optPBE-vdW gives substitutional Sb on the Sn site (next to 2 Ge and 2 Sn) in ordered Si₀.₅Ge₀.₂₅Sn₀.₂₅ (Pmm2, No. 25) (1-in-8 replacement) (remark: doubtful: it includes the strain energy of another functional's geometry) a substitution energy of 0.5 eV.

r2SCAN meta-GGA gives substitutional Br on the S site (site 1 of 3) in Pd1 S8 Ti4 (C2/m, No. 12) (1-in-16 replacement) a substitution energy of 0.1 eV.

r2SCAN meta-GGA predicts that a neutral Sb vacancy in GaAlNSb (Cc) (40-atom cell) has a mean outward relaxation of the nearest neighbours around the defect of -0.136 angstrom and a max. displacement of host atoms of 0.991 angstrom.

HSE06 hybrid DFT gives Ni2 Pt4 Ti5 Zr1 (Pm, No. 6) a calculated E_gap of 0.0 eV.

HSE06 hybrid DFT gives the (10-10) surface of AuInBi (P63mc) (7.8 Å film) (remark: doubtful) a work function of 4.1 eV.

HSE06 hybrid DFT gives the (010) surface of K2S2O5 (P21/m) (9.2 Å film) an average distance from each atom to its closest neighbor of 1.746 angstrom, a distance between the top and bottom atomic planes of the slab of 8.547 angstrom and a minimum interatomic distance of 1.456 angstrom.

DFT (PBEsol) gives Al3 Cu1 Ni2 Y3 (P6̄2m, No. 189) a lowest zone-center optical phonon frequency (negative if imaginary) of 120.7 1/cm.

DFT (PBEsol) predicts that Ag1 Ba2 Li1 P2 (P6̄m2, No. 187) has a single-crystal elastic constant C13 of 29.33 GPa, a single-crystal elastic constant C33 of 74.47 GPa, a single-crystal elastic constant C44 of 32.72 GPa, a Poisson's ratio from the Hill-averaged bulk and shear moduli of 0.227, a longitudinal sound velocity v_l (polycrystalline) of 4.375 km/s and a transverse acoustic velocity v_T in polycrystalline form of 2.600 km/s.

DFT-LDA predicts that a (1 1 0)-oriented surface of B1 C3 Sc3 (P4/mmm, No. 123) (11.7 Å slab) has a work function of 4.1 eV.

OFR2 predicts that substitutional Si on the Ga site (site 1 of 2) in Cu11 Ga3 (Pm, No. 6) (1-in-6 replacement) has a density of states within about 0.4 eV of the Fermi energy of 0.297 states/eV per atom.

SOGGA predicts that a (0001) film of Pd3Cu (about 9 Å thick, with Au for the outermost Cu) has a density of states within about 0.2 eV of the Fermi energy of 1.275 states/eV per atom.

DFT (PBEsol) gives Si1 Ta1 Ti1 (P31m, No. 157) (remark: doubtful: the average over energy may be far from the value at the Fermi level itself, and can even change the other way) a density of states within about 0.4 eV of the Fermi energy of 0.788 states/eV per atom.

DFT (PBEsol) predicts that a (1 0 0)-oriented surface of Cr1 Fr1 K2 O4 (I4̄2m, No. 121) (12.7 Å slab) has a density of states within about 0.2 eV of the Fermi energy of 0.627 states/eV per atom, a spin polarisation in the vicinity of the Fermi level of 99.97 % and a largest atomic spin magnetic moment of 0.850 Bohr magnetons.

r2SCAN+rVV10 predicts that F6 In2 Zr1 (P3̄m1, No. 164) has a formation energy per atom of -3.0 eV atom⁻¹.

HSEsol predicts that the neutral Cu vacancy in a sheet of Al1 Cu1 Te2 (36-atom host supercell) (remark: doubtful: the run may have ended in a false, metastable or unconverged electronic or spin state) has a calculated largest E_g near the Fermi energy of 1.211 eV, a net magnetic moment of the simulation cell (spin only) of 1.008 Bohr magnetons and a largest atomic spin magnetic moment of 0.192 Bohr magnetons.

r2SCAN meta-GGA gives a (1 1 0)-oriented surface of Ca1 Ir1 Y1 (F4̄3m, No. 216) (16.6 Å slab) a γ_surf of 1.0 J/m².

mBEEF predicts that substitutional Sb on the Sn site (next to 1 Pt and 1 Sn) in Pt1 Sn3 Sr3 (P1̄, No. 2) (1-in-12 replacement) (remark: doubtful: it includes the strain energy of another functional's geometry) has a substitution energy of -0.6 eV.

DFT (PBEsol) gives a (112̄0)-oriented surface of Ba1 Nb1 O6 Rh1 (P312, No. 149) (5.3 Å slab) a largest atomic spin magnetic moment of 0.000 Bohr magnetons.

AM05 predicts that substitutional Pt on the Ni site in Au2 Ni1 Sc3 (P4/mmm, No. 123) (1-in-4 replacement) (remark: doubtful: it includes the strain energy of another functional's geometry) has a substitution energy of -1.5 eV.

PET-OMAD-S (machine-learned potential) gives a (112̄0)-oriented surface of C2 Ge1 S1 Zr4 (P6̄m2, No. 187) (8.4 Å slab) a γ_surf of 2.2 J/m².

HISS predicts that the neutral O vacancy in Bi2 I1 O4 Yb1 (P4/mmm, No. 123) (32-atom host supercell) has a density of states within about 0.4 eV of the Fermi energy of 0.350 states/eV per atom.

LAK gives Rb2Tl3AgO2S (Pmm2) (remark: doubtful: it includes the strain energy of another functional's geometry) a formation energy referenced to the P4/mmm phases of Rb₅AgO₂S and Tl₅AgO₂S of -28.14 meV per atom.

PET-OMAD-S (machine-learned potential) gives Ag8 Ta1 (I4/mmm, No. 139) a shear modulus (VRH average) of 31.19 GPa, a Hill Young's modulus E_H of 86.41 GPa, a single-crystal elastic constant C11 of 169.7 GPa, a single-crystal elastic constant C12 of 82.27 GPa, a single-crystal elastic constant C13 of 121.2 GPa and a single-crystal elastic constant C33 of 142.2 GPa.

HSE06 hybrid DFT predicts that a (1 0 0)-oriented surface of Hf2 Ni2 Sn1 (P4₂/mnm, No. 136) (10.5 Å slab) has a work function of 3.7 eV.

r2SCAN+SOC predicts that substitutional Cl on the Te site (next to 3 Pd) in Hf1 Pd1 Te4 (P3̄m1, No. 164) (1-in-16 replacement) (remark: doubtful: it includes the strain energy of another functional's geometry) has a substitution energy of -0.5 eV.

PBEsol+DMFT predicts that neutral antisite Al on the Ti sublattice in Al5 Ti2 (I4/mmm, No. 139) (35-atom host supercell) has a largest persistent d-electron local moment in the paramagnet of 0.236 Bohr magnetons and a max. d-shell μ_inst of 1.666 Bohr magnetons.

HSE06 hybrid DFT gives NbNiPt (Pmmn) a calculated E_gap of 0.0 eV.

DFT-LDA gives the neutral O vacancy (site 1 of 4) in K1 O4 S1 (P1̄, No. 2) (24-atom supercell, referenced to the pure elements) (remark: doubtful: it includes the strain energy of another functional's geometry) a ΔE_f of -0.1 eV.

r2SCAN meta-GGA gives substitutional Fe on the Co site in Co1 Si1 Ti1 (P6̄2m, No. 189) (1-in-9 replacement) a length of lattice vector a of 5.975 angstrom, a cell length c of 3.702 angstrom, a ⟨d⟩ from the doped site to its 12 NNs of 2.606 angstrom and a change in cell volume per atom of 0.081 %.

DFT (PBEsol) gives a (1 0 0)-oriented surface of Br1 Eu1 H1 (P4/nmm, No. 129) (4.1 Å slab) a magnetic moment per atom of 2.3 μ_B/atom.

DFT (PBEsol) predicts that a (1 0 0)-oriented surface of Cs1 Cu1 Se1 (Cmcm, No. 63) (5.4 Å slab) has a γ_surf of 0.2 J/m².

DFT (PBEsol) predicts that a (0 1 0)-oriented surface of Ag2 Hg1 Se3 Si1 Te1 (Cm, No. 8) (8.3 Å slab) has a γ_surf of 0.3 J/m².